First-principles data

amorphous InGaZnO4 of low density (5.24 g/cm³), In atom (neighbours O at 2.11, 2.13, 2.19, 2.41 and 2.41 Å; H at 1.92 Å; nearest metal Ga at 2.97 Å; 1.92 Å from the defect) at an O vacancy holding two H (charge 0; as two H on metals; the missing O was bonded to 2 In and 2 Zn; nearest metals Zn at 2.1 Å, In at 2.2 Å, Zn at 2.6 Å, In at 3.2 Å and Ga at 3.4 Å) by LAK on r2SCAN geometries (remark: such values missed their lab check, which had only other elements; a learned potential made the glass; includes a lasting rearrangement of the glass; the sign means little, as η is near 1) => quadrupole coupling C_Q of ¹¹⁵In 210 MHz, field-gradient asymmetry η 0.97